| crystal | space group | system | theory | absolute Seebeck coefficient S(T = 300 K) at doping level N = 1e+18 cm⁻³ [μV K⁻¹] | absolute Seebeck coefficient S(T = 300 K) at doping level N = 1e+19 cm⁻³ [μV K⁻¹] | absolute Seebeck coefficient S(T = 300 K) at doping level N = 1e+20 cm⁻³ [μV K⁻¹] | absolute Seebeck coefficient S(T = 300 K) at doping level N = 1e+21 cm⁻³ [μV K⁻¹] |
|---|---|---|---|---|---|---|---|
| tetragonal TiHfO4 | I41md | hole transport | HSE06 + SOC | 581 | 383 | 194 | 58 |
| alpha-Na2S2 | P-62m | hole transport | HSE06 + SOC | 561 | 366 | 194 | 72 |
| triclinic Ge7Si9 | P1 | hole transport | HSE06 + SOC | 430 | 242 | 110 | 31 |
| monoclinic Al4CdO7 | C2/c | hole transport | r²SCAN + SOC | 691 | 493 | 293 | 81 |